First-principles data

sodium tellurate in I-42m, tetragonal | PBEsol | lowest zone-center optical phonon frequency (negative if imaginary): 112.8 1/cm | average high-frequency dielectric constant: 2.338 | zero-frequency electronic refractive index (directional average): 1.529 | birefringence (ne − no): 0.018
AlCu in Pm-3m, cubic, (001)-plane biaxial strain: +2.4%, cell clamped out of plane | PBEsol | lowest zone-center optical phonon frequency (negative if imaginary): 223.9 1/cm
YAlCl6 in C2 | MACE-MPA-0+D3(BJ) (machine-learned potential) | lowest zone-center optical phonon frequency (negative if imaginary): 52.10 1/cm
ZrRh2Ag in P4/mmm | HSE06 | lowest zone-center optical phonon frequency (negative if imaginary): 114.8 1/cm